Computed values

* LuScCu₂O₂Se₂ [P4mm, No. 99], -3% uniaxial strain along [110]: RS-DDH calculated band gap 2.08 eV
* AuCd₂InSe₄ [I-42m, No. 121]: DFT-HSE06 calculated band gap 0.62 eV